With PBEsol ΔSCF on r2SCAN+rVV10 geometries, we obtain for a surface Si atom (bonded to 3 Si, and to O of the adsorbate; 1.9 Å below the adsorbate-free surface's top heavy atom; one of 2 alike) beside reacted Hf(OMe)4 (turned into C4H12Cl2HfO4 (with Cl2 from the slab, on Si)) on Si(100)-(2×1):Cl with Cl–Si–Si–Cl dimers (adsorbed at a surface density of 0.85 × 10¹⁴ per cm²) (remark: its lab check passed, but had no case like this; other products may be lower) a Si 2p3/2 BE (vs. E_vac of the adsorbate-free surface, one-point calibration to experiment) of 105.91 eV and a binding energy offset of the silicon 2p3/2 photoemission peak from the substrate's own peak of 0.90 eV.